Simulation summary

We ran GGA-PBEsol on the (110) surface of Cs2InCrI6 (space group Fm-3m) (12.5 Å film) (remark: not the ground state) and found that its total magnetic moment per atom is 0.30 μ_B/atom.